Relaxed structures from a DFT study of interstitial H near the interface of orthorhombic Hf0.5Zr0.5O2(100) on amorphous Al2O3

They can include metastable forms and reference structures, such as a clean host or a free molecule. Learned potentials proposed many of the starting structures, and made any amorphous part.

A periodic cell (Al54HHf25O181Zr25, charge -2, net moment 1 μB), relaxed in r2SCAN:
286
Lattice="11.3069 0 0 0.0483 11.343 0 0 0 24.4208" pbc="T T T"
O 7.573 8.632 0.043
O 6.185 1.611 0.113
O 7.116 3.963 0.052
O 3.54 8.22 0.093
O 4.482 10.775 0.099
O 1.402 3.419 0.162
O 4.662 4.439 0.176
O 8.609 6.131 0.174
O 10.066 10.09 0.366
O 8.935 2.17 0.451
O 11.134 6.449 0.504
O 1.812 10.997 0.505
Zr 6.391 11.129 0.974
Zr 1.921 1.656 1.142
Zr 4.245 6.49 1.098
Zr 8.853 4.306 1.159
Zr 11.07 8.319 1.22
Hf 1.125 5.088 1.413
Hf 9.857 0.625 1.538
Hf 5.542 3.119 1.456
Hf 7.407 7.244 1.509
H 5.596 8.012 1.471
Hf 3.231 9.733 1.465
O 3.793 1.825 1.792
O 10.659 4.028 2.039
O 8.16 10.929 1.953
O 5.967 5.829 2.122
O 1.499 8.621 2.067
O 9.456 7.938 2.444
O 0.408 1.156 2.477
O 2.841 5.637 2.541
O 5.069 10.242 2.502
O 7.349 3.4 2.581
O 6.079 1.212 2.696
O 1.641 3.405 2.777
O 8.359 5.709 2.809
O 3.765 8.036 2.792
O 10.576 10.305 2.844
O 0.374 6.379 3.095
O 2.631 10.977 3.109
O 9.395 1.75 3.208
O 7.142 8.501 3.205
O 4.886 3.823 3.293
Zr 4.357 0.671 3.721
Zr 8.825 9.665 3.721
Zr 11.147 2.909 3.766
Zr 2.072 7.425 3.813
Zr 6.604 5.099 3.895
Hf 7.559 1.846 4.07
Hf 3.077 4.091 4.117
Hf 9.864 6.395 4.067
Hf 5.316 8.675 4.063
Hf 0.805 10.919 4.089
O 3.145 2.017 4.631
O 9.992 4.346 4.644
O 5.412 6.605 4.616
O 0.931 8.881 4.646
O 7.706 11.113 4.619
O 0.148 1.292 5.123
O 2.416 5.83 5.143
O 9.22 8.11 5.121
O 4.679 10.407 5.13
O 6.954 3.524 5.207
O 5.797 1.314 5.359
O 1.309 3.564 5.408
O 8.103 5.844 5.396
O 3.562 8.133 5.399
O 10.362 10.383 5.42
O 8.852 2.023 5.824
O 11.145 6.578 5.805
O 6.587 8.84 5.822
O 2.076 11.079 5.842
O 4.352 4.298 5.855
Zr 1.964 1.793 6.416
Zr 8.762 4.09 6.422
Zr 4.233 6.378 6.401
Zr 11.013 8.646 6.411
Zr 6.511 10.909 6.391
Hf 9.992 0.622 6.72
Hf 0.977 5.156 6.728
Hf 7.768 7.442 6.721
Hf 3.267 9.706 6.749
Hf 5.499 2.871 6.758
O 6.09 6.255 7.23
O 3.8 1.712 7.301
O 10.597 3.991 7.298
O 1.548 8.568 7.289
O 8.338 10.802 7.283
O 0.462 1.119 7.74
O 2.748 5.671 7.714
O 7.27 3.422 7.77
O 9.538 7.952 7.777
O 5.064 10.196 7.814
O 6.192 1.149 8.008
O 8.463 5.68 8
O 3.912 7.96 8.012
O 10.67 10.208 8.024
O 1.627 3.396 8.059
O 9.41 1.786 8.471
O 4.908 3.977 8.503
O 0.383 6.284 8.459
O 7.167 8.512 8.464
O 2.685 10.793 8.504
Zr 6.633 5.172 9.018
Zr 2.137 7.378 9.017
Zr 4.434 0.554 9.075
Zr 11.122 2.866 9.06
Zr 8.86 9.727 9.085
Hf 0.841 10.815 9.306
Hf 7.619 1.866 9.412
Hf 3.114 3.98 9.387
Hf 9.892 6.409 9.361
Hf 5.382 8.59 9.419
O 5.371 6.54 9.831
O 0.922 8.794 9.907
O 7.772 11.202 9.945
O 3.187 1.953 9.953
O 10.079 4.382 10.001
O 0.187 1.19 10.309
O 2.438 5.71 10.251
O 7.037 3.607 10.351
O 9.3 8.126 10.435
O 8.066 5.906 10.556
O 4.639 10.306 10.565
O 10.323 10.437 10.638
O 5.732 1.403 10.696
O 1.301 3.469 10.732
O 3.503 8.039 10.682
O 6.776 8.901 11.007
O 8.908 2.046 11.167
O 4.358 4.231 11.238
O 11.124 6.613 11.191
O 2.057 10.883 11.226
Zr 1.883 1.534 11.539
Zr 8.63 4.175 11.657
Zr 4.101 6.268 11.653
Zr 11.073 8.765 11.655
Zr 6.491 10.871 11.658
Hf 0.8 5.05 11.884
Hf 7.881 7.434 11.97
Hf 3.402 9.534 12.135
Hf 10.005 0.612 12.165
Hf 5.334 2.716 12.23
O 5.908 6.858 12.349
O 10.456 4.13 12.672
O 2.338 5.928 12.746
O 8.464 10.694 12.709
O 3.416 1.972 12.783
O 1.503 8.53 12.814
O 0.383 1.636 12.949
O 7.096 3.405 12.975
O 8.328 5.724 13.116
O 9.683 8.09 13.139
O 11.111 10.358 13.134
O 6.067 0.94 13.21
O 5.199 9.77 13.276
O 3.813 7.687 13.457
O 7.397 8.263 13.848
O 9.422 1.979 13.918
O 1.363 3.877 13.921
Al 5.63 7.832 13.901
O 2.863 10.464 13.916
Al 10.965 2.974 13.951
O 4.396 3.819 14.145
Al 2.1 7.167 14.06
Al 8.683 9.523 14.068
Al 2.885 2.907 14.195
Al 1.2 9.927 14.198
Al 7.912 2.731 14.36
O 0.304 6.375 14.495
Al 10.169 7.359 14.747
Al 6.392 0.314 14.811
Al 7.684 5.739 14.757
O 5.937 6.084 14.799
Al 4.222 9.951 15.008
Al 4.471 5.193 15.198
O 1.58 8.436 15.305
O 7.777 10.547 15.259
O 8.097 4.135 15.431
Al 0.961 4.958 15.41
O 2.752 5.831 15.371
O 10.032 9.052 15.415
O 7.001 1.794 15.48
O 5.257 8.504 15.524
O 2.333 2.125 15.574
O 10.807 3.856 15.604
O 0.77 10.986 15.644
O 8.914 6.605 15.747
O 5.07 11.328 15.812
Al 1.637 0.916 16.517
O 3.244 9.944 16.535
Al 11.019 9.962 16.59
Al 9.374 3.96 16.674
Al 8.212 10.289 16.948
O 4.441 4.889 16.95
Al 6.112 8.14 17.018
Al 2.219 8.648 16.956
Al 7.325 1.966 17.173
O 1.169 5.223 17.231
O 9.072 2.304 17.304
O 7.851 8.621 17.338
O 6.645 6.447 17.438
O 9.811 10.886 17.441
Al 2.923 5.668 17.471
Al 4.341 11.016 17.492
O 7.288 0.276 17.736
Al 8.561 6.877 17.674
O 0.446 1.382 17.766
O 3.097 7.387 17.775
O 0.73 9.187 17.822
O 2.781 0.648 17.854
O 6.44 3.205 17.87
Al 5.936 4.84 17.896
O 5.351 9.434 17.935
O 9.006 5.072 17.991
O 10.341 7.162 18.241
Al 10.088 1.167 18.258
Al 0.217 5.859 18.591
O 5.056 0.324 19.001
Al 1.637 1.1 19.173
O 3.114 5.353 19.299
Al 0.048 8.345 19.301
Al 6.884 0.114 19.448
O 1.218 7.006 19.484
Al 5.002 9.226 19.617
O 1.681 2.859 19.744
O 5.857 4.926 19.659
O 8.004 6.811 19.689
O 10.205 2.137 19.79
O 10.862 4.749 19.782
Al 3.06 7.244 19.768
O 5.002 7.483 19.847
O 3.224 9.209 19.838
O 8.802 0.196 19.953
Al 9.05 5.141 19.958
O 0.525 11.197 19.977
O 9.829 8.915 20.117
O 6.82 1.631 20.349
O 4.449 2.838 20.34
O 8.119 3.71 20.306
Al 3.058 3.894 20.251
Al 6.322 6.456 20.298
Al 0.093 3.219 20.423
O 6.414 10.036 20.354
O 2.755 0.555 20.503
Al 4.434 1.083 20.454
Al 6.279 3.376 20.487
Al 8.603 1.99 20.631
Al 2.055 10.249 20.746
Al 10.248 10.598 20.654
O 0.823 8.947 20.965
Al 8.916 7.705 21.135
O 9.329 6 21.557
O 3.042 7.181 21.789
O 2.527 4.315 21.94
O 4.997 0.293 21.966
O 6.463 6.231 22.014
O 7.742 8.72 21.999
O 0.229 2.777 22.128
Al 6.321 10.29 22.116
O 6.256 3.479 22.288
O 8.754 2.054 22.389
O 0.482 6.352 22.442
Al 0.283 8.107 22.406
O 2.789 10.107 22.406
O 10.278 10.587 22.4
O 5.303 8.874 22.549
Al 2.149 5.92 22.675
Al 3.593 8.562 22.8
Al 1.807 3 22.922
O 9.872 7.994 22.872
Al 3.64 0.144 23.12
Al 6.613 7.741 23.076
Al 10.047 6.008 23.307
O 2.735 1.609 23.375
Al 7.341 2.47 23.45
Al 10.186 2.481 23.419
Al 6.034 4.938 23.381
Al 8.836 9.578 23.404
O 7.424 10.874 23.392
O 10.017 4.231 23.762
O 0.801 8.957 23.815
Al 0.236 10.69 23.817
O 11.135 1.11 24.228
O 5.917 6.584 24.226
O 2.447 5.874 24.396

A periodic cell (Al54HHf25O181Zr25, charge +1), relaxed in r2SCAN:
286
Lattice="11.3069 0 0 0.0483 11.343 0 0 0 24.4208" pbc="T T T"
O 6.158 1.576 0.089
O 4.76 4.62 0.085
O 8.489 6.118 0.1
O 3.524 8.197 0.087
O 7.746 8.708 0.096
O 4.493 10.744 0.092
O 1.395 3.424 0.151
O 5.768 7.387 0.226
H 5.157 8.168 0.186
O 8.925 2.14 0.432
O 10.118 10.128 0.371
O 11.043 6.46 0.521
O 1.818 10.999 0.516
Zr 6.416 11.119 0.977
Zr 1.902 1.674 1.136
Zr 8.822 4.269 1.118
Zr 4.06 6.333 1.098
Zr 11.088 8.359 1.217
Hf 5.561 3.059 1.449
Hf 1.003 5.065 1.417
Hf 9.876 0.629 1.536
Hf 3.22 9.754 1.468
Hf 7.6 7.268 1.554
O 3.786 1.853 1.772
O 10.611 3.988 2.029
O 8.172 10.953 1.966
O 6.003 5.993 2.083
O 1.535 8.589 2.062
O 9.456 7.941 2.445
O 0.413 1.135 2.495
O 7.312 3.402 2.53
O 2.764 5.631 2.526
O 5.079 10.221 2.474
O 6.054 1.238 2.685
O 3.868 7.984 2.711
O 1.603 3.408 2.777
O 8.399 5.68 2.78
O 10.575 10.277 2.85
O 0.365 6.376 3.099
O 7.078 8.545 3.115
O 2.638 10.944 3.122
O 9.384 1.756 3.206
O 4.847 3.935 3.18
Zr 4.345 0.652 3.732
Zr 8.82 9.678 3.734
Zr 11.131 2.889 3.786
Zr 6.587 5.131 3.847
Zr 2.098 7.433 3.8
Hf 7.559 1.839 4.08
Hf 3.055 4.076 4.122
Hf 9.882 6.377 4.096
Hf 5.306 8.672 4.097
Hf 0.796 10.909 4.105
O 3.155 2.018 4.614
O 5.415 6.607 4.625
O 0.927 8.861 4.637
O 7.696 11.119 4.619
O 9.998 4.341 4.652
O 0.133 1.284 5.135
O 2.405 5.824 5.124
O 9.202 8.106 5.105
O 4.669 10.406 5.128
O 6.933 3.534 5.163
O 5.793 1.308 5.366
O 1.308 3.549 5.413
O 8.089 5.839 5.37
O 3.549 8.132 5.371
O 10.347 10.377 5.423
O 8.832 2.021 5.824
O 4.345 4.288 5.823
O 11.127 6.57 5.817
O 6.597 8.844 5.805
O 2.07 11.078 5.838
Zr 1.942 1.786 6.425
Zr 8.741 4.091 6.418
Zr 4.224 6.365 6.403
Zr 11.001 8.639 6.418
Zr 6.497 10.906 6.405
Hf 9.971 0.619 6.736
Hf 5.49 2.877 6.75
Hf 0.961 5.143 6.736
Hf 7.763 7.426 6.718
Hf 3.252 9.7 6.755
O 6.078 6.246 7.225
O 3.784 1.713 7.292
O 10.578 3.979 7.298
O 1.537 8.576 7.288
O 8.312 10.812 7.303
O 0.45 1.108 7.747
O 2.739 5.657 7.708
O 7.26 3.409 7.761
O 9.526 7.947 7.771
O 5.047 10.2 7.807
O 6.145 1.154 8.039
O 8.45 5.674 7.989
O 3.904 7.955 7.998
O 10.647 10.204 8.031
O 1.609 3.39 8.064
O 9.395 1.762 8.487
O 4.894 3.974 8.487
O 0.38 6.282 8.457
O 7.161 8.504 8.451
O 2.683 10.808 8.501
Zr 6.626 5.159 9.021
Zr 2.129 7.38 9.019
Zr 4.391 0.58 9.065
Zr 11.106 2.864 9.07
Zr 8.841 9.71 9.097
Hf 0.821 10.821 9.309
Hf 7.604 1.854 9.431
Hf 3.1 4.002 9.379
Hf 9.888 6.389 9.363
Hf 5.386 8.58 9.414
O 5.371 6.535 9.821
O 3.185 1.963 9.941
O 0.934 8.808 9.911
O 10.058 4.363 9.998
O 7.706 11.175 9.969
O 0.186 1.191 10.323
O 2.446 5.727 10.251
O 7.007 3.588 10.366
O 9.308 8.111 10.422
O 4.741 10.331 10.518
O 8.062 5.889 10.554
O 10.306 10.437 10.633
O 5.734 1.349 10.732
O 1.305 3.478 10.741
O 3.528 8.061 10.669
O 6.794 8.896 11.004
O 8.883 2.018 11.175
O 4.362 4.227 11.227
O 11.127 6.601 11.188
O 2.105 10.912 11.196
Zr 1.876 1.552 11.556
Zr 4.109 6.273 11.649
Zr 8.623 4.167 11.675
Zr 11.071 8.756 11.656
Zr 6.52 10.866 11.724
Hf 0.804 5.051 11.915
Hf 7.89 7.424 11.969
Hf 3.396 9.542 12.119
Hf 10.008 0.614 12.181
Hf 5.339 2.745 12.234
O 5.918 6.839 12.342
O 10.453 4.114 12.671
O 8.452 10.676 12.697
O 3.429 1.972 12.776
O 2.365 5.921 12.751
O 1.516 8.534 12.795
O 0.382 1.633 12.958
O 7.095 3.411 12.995
O 8.335 5.72 13.117
O 9.688 8.086 13.134
O 11.121 10.357 13.119
O 6.141 0.935 13.24
O 5.207 9.806 13.184
O 3.826 7.71 13.445
O 7.395 8.273 13.833
O 9.407 1.973 13.931
O 1.368 3.87 13.921
Al 5.64 7.8 13.898
O 2.875 10.453 13.902
Al 10.957 2.972 13.968
O 4.425 3.81 14.135
Al 2.121 7.162 14.06
Al 8.688 9.517 14.079
Al 2.901 2.91 14.197
Al 1.208 9.921 14.198
Al 7.9 2.735 14.395
O 0.325 6.363 14.473
Al 10.197 7.36 14.741
Al 7.696 5.743 14.762
O 5.946 6.092 14.801
Al 6.409 0.36 14.877
Al 4.226 9.955 15.005
Al 4.501 5.172 15.215
O 1.588 8.425 15.295
O 7.8 10.581 15.254
Al 0.973 4.953 15.416
O 2.781 5.814 15.38
O 10.047 9.057 15.403
O 8.091 4.148 15.454
O 5.287 8.534 15.491
O 6.951 1.863 15.553
O 2.363 2.125 15.575
O 10.806 3.864 15.609
O 0.789 10.985 15.635
O 8.936 6.611 15.739
O 5.068 11.325 15.817
Al 1.662 0.913 16.51
O 3.25 9.928 16.526
Al 11.034 9.967 16.585
Al 9.377 3.981 16.686
Al 8.233 10.309 16.943
O 4.482 4.882 16.972
Al 6.134 8.148 16.996
Al 2.227 8.633 16.952
O 1.178 5.231 17.232
Al 7.304 2.008 17.251
O 9.059 2.331 17.321
O 7.872 8.635 17.32
O 6.666 6.464 17.438
O 9.83 10.904 17.427
Al 2.941 5.661 17.468
Al 4.341 10.99 17.497
Al 8.573 6.889 17.642
O 7.296 0.285 17.733
O 0.469 1.398 17.747
O 3.115 7.382 17.782
O 0.734 9.17 17.811
O 2.794 0.633 17.856
O 5.351 9.398 17.935
Al 5.947 4.896 17.975
O 8.972 5.089 18.001
O 6.443 3.222 18.081
Al 10.113 1.185 18.222
O 10.333 7.152 18.26
Al 0.226 5.857 18.598
O 5.067 0.266 19.009
Al 1.647 1.103 19.166
O 3.131 5.352 19.298
Al 0.058 8.342 19.298
Al 6.916 0.061 19.442
O 1.224 7.001 19.494
Al 5.012 9.216 19.62
O 1.684 2.861 19.74
O 10.227 2.107 19.777
O 10.848 4.749 19.78
O 5.865 4.976 19.757
O 7.95 6.81 19.79
Al 3.067 7.24 19.763
O 3.233 9.204 19.848
O 5.003 7.485 19.948
O 8.816 0.157 19.961
Al 9.034 5.138 19.957
O 0.546 11.185 19.96
O 9.846 8.908 20.122
Al 3.075 3.881 20.229
O 6.851 1.576 20.321
O 4.461 2.818 20.263
Al 6.308 3.31 20.31
O 8.146 3.678 20.29
Al 4.441 1.07 20.431
Al 0.091 3.216 20.404
O 6.434 10.002 20.364
O 2.759 0.562 20.511
Al 6.303 6.472 20.48
Al 8.626 1.954 20.61
Al 10.275 10.594 20.642
Al 2.061 10.256 20.733
O 0.837 8.948 20.971
Al 8.94 7.705 21.133
O 9.301 5.981 21.583
O 3.031 7.176 21.81
O 2.562 4.297 21.939
O 5.004 0.307 21.962
O 7.765 8.708 22.017
O 0.233 2.789 22.118
Al 6.321 10.326 22.103
O 6.274 3.336 22.181
O 6.334 6.246 22.302
O 8.798 2.016 22.368
Al 0.307 8.101 22.403
O 2.784 10.12 22.412
O 10.312 10.597 22.399
O 0.473 6.337 22.451
Al 2.136 5.894 22.647
O 5.325 8.902 22.583
Al 3.589 8.574 22.768
Al 1.81 2.987 22.906
O 9.898 8 22.861
Al 3.654 0.15 23.115
Al 6.043 4.713 23.232
Al 6.706 7.841 23.162
Al 10.042 6.011 23.283
O 2.749 1.613 23.396
Al 7.361 2.342 23.399
Al 10.206 2.479 23.398
Al 8.909 9.628 23.382
O 7.444 10.902 23.371
O 10.016 4.232 23.775
O 0.815 8.947 23.828
Al 0.279 10.706 23.807
O 11.168 1.132 24.234
O 7.105 3.88 24.397
O 2.379 5.835 24.394

A periodic cell (Al54HHf25O181Zr25, charge +1), relaxed in r2SCAN:
286
Lattice="11.3069 0 0 0.0483 11.343 0 0 0 24.4208" pbc="T T T"
O 7.109 3.948 0.015
O 6.187 1.59 0.077
O 1.384 3.425 0.142
O 3.615 8.213 0.103
O 7.541 8.692 0.122
O 4.694 4.491 0.225
O 8.61 6.116 0.155
O 10.093 10.089 0.388
O 9.025 2.169 0.529
O 11.12 6.452 0.514
O 1.843 10.99 0.515
Zr 6.51 11.146 1.024
Zr 1.915 1.678 1.125
Zr 8.869 4.242 1.144
Zr 4.139 6.396 1.058
Zr 11.086 8.315 1.232
Hf 5.55 3.049 1.447
Hf 1.077 5.077 1.418
Hf 7.554 7.211 1.518
Hf 3.18 9.72 1.495
Hf 9.925 0.626 1.559
O 3.809 1.76 1.754
O 8.212 10.959 1.975
O 10.661 4.044 2.072
O 1.541 8.584 2.071
O 5.928 6.17 2.236
O 9.443 7.918 2.425
O 5.074 10.239 2.366
O 0.449 1.129 2.5
O 7.316 3.408 2.549
O 2.804 5.639 2.528
O 6.095 1.211 2.699
O 3.861 8.007 2.738
O 1.655 3.386 2.757
O 8.372 5.667 2.796
O 10.591 10.264 2.869
O 0.382 6.398 3.099
O 7.096 8.572 3.092
O 2.65 10.905 3.147
O 9.418 1.76 3.226
O 4.876 3.915 3.204
Zr 4.361 0.634 3.722
Zr 8.834 9.647 3.746
Zr 11.166 2.892 3.788
Zr 2.119 7.417 3.816
Zr 6.597 5.119 3.872
Hf 7.583 1.843 4.09
Hf 3.081 4.079 4.117
Hf 9.891 6.352 4.083
Hf 5.342 8.629 4.092
Hf 0.81 10.891 4.124
O 3.176 2.006 4.605
O 7.733 11.117 4.618
O 10.009 4.326 4.662
O 5.45 6.612 4.7
O 0.951 8.851 4.654
O 0.149 1.274 5.141
O 2.42 5.814 5.136
O 9.226 8.081 5.097
O 4.707 10.375 5.088
O 6.947 3.524 5.19
O 5.807 1.296 5.363
O 1.323 3.544 5.4
O 8.1 5.823 5.383
O 3.565 8.116 5.391
O 10.369 10.359 5.44
O 8.844 2.012 5.839
O 4.358 4.28 5.832
O 11.139 6.553 5.814
O 6.64 8.842 5.798
O 2.098 11.074 5.844
Zr 1.956 1.781 6.42
Zr 8.755 4.08 6.432
Zr 4.235 6.355 6.427
Zr 11.016 8.618 6.424
Zr 6.517 10.897 6.394
Hf 9.986 0.607 6.741
Hf 0.972 5.133 6.739
Hf 7.772 7.412 6.724
Hf 5.504 2.865 6.753
Hf 3.266 9.686 6.751
O 3.795 1.702 7.29
O 10.595 3.969 7.302
O 6.092 6.244 7.252
O 1.55 8.57 7.298
O 8.324 10.806 7.308
O 0.467 1.097 7.749
O 2.743 5.646 7.725
O 7.271 3.4 7.777
O 9.531 7.938 7.773
O 5.058 10.192 7.79
O 6.157 1.143 8.036
O 8.463 5.662 7.997
O 3.912 7.946 8.011
O 10.658 10.192 8.041
O 1.621 3.378 8.059
O 9.409 1.754 8.492
O 4.903 3.967 8.489
O 0.384 6.281 8.455
O 7.169 8.499 8.455
O 2.695 10.792 8.506
Zr 6.633 5.152 9.03
Zr 2.132 7.377 9.028
Zr 4.398 0.572 9.056
Zr 11.118 2.855 9.071
Zr 8.85 9.706 9.098
Hf 0.833 10.815 9.31
Hf 7.612 1.851 9.429
Hf 3.107 3.998 9.378
Hf 9.895 6.385 9.366
Hf 5.395 8.57 9.415
O 5.373 6.529 9.83
O 3.193 1.956 9.936
O 0.937 8.803 9.919
O 10.069 4.359 9.998
O 7.718 11.172 9.971
O 0.194 1.183 10.325
O 2.442 5.721 10.258
O 7.008 3.58 10.374
O 9.312 8.108 10.427
O 4.748 10.322 10.513
O 8.067 5.887 10.557
O 10.309 10.433 10.641
O 5.74 1.343 10.718
O 1.313 3.47 10.736
O 3.528 8.055 10.674
O 6.802 8.894 11.006
O 8.892 2.018 11.173
O 4.363 4.227 11.22
O 11.13 6.602 11.19
O 2.11 10.907 11.196
Zr 1.885 1.548 11.553
Zr 8.631 4.165 11.674
Zr 4.11 6.269 11.653
Zr 11.071 8.757 11.662
Zr 6.525 10.864 11.712
Hf 0.813 5.052 11.904
Hf 7.895 7.423 11.973
Hf 3.396 9.539 12.117
Hf 10.013 0.615 12.182
Hf 5.348 2.743 12.216
O 5.918 6.848 12.341
O 10.463 4.119 12.666
O 8.45 10.681 12.71
O 3.438 1.973 12.768
O 2.362 5.923 12.754
O 1.516 8.538 12.797
O 0.39 1.635 12.956
O 7.099 3.406 12.983
O 8.336 5.721 13.115
O 9.69 8.093 13.148
O 11.12 10.361 13.128
O 6.129 0.928 13.222
O 5.209 9.8 13.186
O 3.821 7.712 13.444
O 7.397 8.268 13.843
O 9.417 1.982 13.924
O 1.376 3.864 13.931
Al 5.635 7.814 13.891
O 2.872 10.46 13.896
Al 10.965 2.978 13.961
O 4.423 3.825 14.116
Al 2.112 7.171 14.059
Al 8.686 9.52 14.09
Al 2.912 2.907 14.193
Al 1.206 9.931 14.203
Al 7.909 2.744 14.383
O 0.322 6.376 14.472
Al 7.687 5.768 14.756
O 5.936 6.106 14.794
Al 10.196 7.37 14.758
Al 6.412 0.351 14.853
Al 4.222 9.964 14.997
Al 4.488 5.187 15.194
O 1.578 8.438 15.297
O 7.799 10.579 15.272
O 8.072 4.165 15.432
Al 0.968 4.965 15.408
O 2.767 5.827 15.372
O 10.04 9.069 15.424
O 6.974 1.843 15.522
O 5.277 8.543 15.485
O 2.408 2.097 15.569
O 10.799 3.886 15.593
O 0.782 10.995 15.647
O 8.936 6.612 15.75
O 5.072 11.332 15.805
Al 1.691 0.905 16.513
O 3.236 9.952 16.515
Al 11.03 9.979 16.601
Al 9.363 4.03 16.654
O 4.462 4.888 16.945
Al 6.132 8.163 16.982
Al 2.217 8.651 16.953
Al 8.234 10.322 16.965
Al 7.323 2.01 17.213
O 1.167 5.228 17.226
O 9.076 2.362 17.251
O 7.867 8.65 17.334
O 6.652 6.478 17.421
Al 2.929 5.663 17.451
O 9.836 10.933 17.463
Al 4.347 11.005 17.479
O 0.504 1.429 17.743
Al 8.557 6.902 17.68
O 7.333 0.314 17.772
O 3.093 7.385 17.769
O 0.726 9.18 17.826
O 2.799 0.627 17.882
Al 5.949 4.877 17.907
O 5.34 9.422 17.906
O 6.446 3.225 17.98
O 8.958 5.092 18.003
Al 10.142 1.258 18.134
O 10.331 7.151 18.264
Al 0.216 5.846 18.601
O 5.072 0.288 18.985
Al 1.657 1.097 19.188
O 3.104 5.348 19.283
Al 0.039 8.334 19.308
Al 6.899 0.09 19.472
O 1.209 6.994 19.496
Al 4.971 9.235 19.581
O 5.853 4.983 19.671
O 7.97 6.84 19.722
Al 3.048 7.234 19.737
O 10.153 2.063 19.75
O 1.65 2.84 19.762
O 10.83 4.717 19.768
O 3.197 9.211 19.812
O 4.97 7.506 19.892
Al 9.023 5.14 19.957
O 0.541 11.2 19.991
O 8.694 0.129 20.146
O 9.828 8.916 20.138
Al 3.029 3.89 20.232
O 4.431 2.852 20.282
O 8.114 3.691 20.32
Al 6.298 6.495 20.345
O 6.392 9.99 20.339
Al 4.478 1.103 20.408
O 6.764 1.632 20.358
Al 0.037 3.172 20.394
Al 6.259 3.396 20.404
O 2.787 0.556 20.55
Al 8.562 1.95 20.649
Al 2.037 10.24 20.722
Al 10.238 10.608 20.667
O 0.82 8.935 20.974
Al 8.893 7.718 21.137
O 9.301 6.006 21.564
O 3.031 7.149 21.79
O 5.034 0.305 21.936
O 2.487 4.296 21.926
O 7.723 8.742 22.041
O 0.167 2.74 22.108
O 6.409 6.298 22.087
Al 6.395 10.302 22.075
O 6.174 3.553 22.24
O 8.691 2.065 22.422
O 0.448 6.357 22.444
Al 0.256 8.117 22.411
O 2.776 10.082 22.392
O 10.312 10.578 22.421
Al 2.106 5.894 22.642
O 5.288 8.962 22.668
Al 3.547 8.518 22.775
Al 1.745 2.986 22.89
O 9.85 8.004 22.902
Al 3.588 0.192 22.95
Al 6.609 7.793 23.143
Al 7.2 2.506 23.323
Al 10.042 5.996 23.288
O 2.713 1.62 23.366
Al 10.153 2.458 23.429
Al 6.04 4.997 23.394
Al 8.861 9.602 23.422
O 7.444 10.882 23.406
O 10.025 4.221 23.768
O 0.822 8.935 23.832
Al 0.259 10.68 23.817
H 4.867 9.926 23.892
O 11.173 1.101 24.232
O 5.913 6.698 24.345
O 2.417 5.86 24.372
O 4.504 10.726 24.367
